Formula, Space group, System, Method, Remark, Result
AuCu, P4/mmm, γ-line for a rigid shift of 1/2[10-1] on the (111) plane, RPBE on r2SCAN geometries, not checked against measurements, "unstable stacking fault energy γ_usf with relaxation only normal to the slip plane 226 mJ/m²; γ-surface energy at the full slip vector, atoms relaxed only perpendicular to the slip plane 140 mJ/m²"
MoSi₂, I4/mmm, "[100](011) slip, interlayer gap 0.97 Å at the cut, equibiaxial tensile strain of 2% within the slip plane", LDA on r2SCAN geometries, not checked against measurements, unstable stacking fault energy γ_usf with relaxation only normal to the slip plane 1901 mJ/m²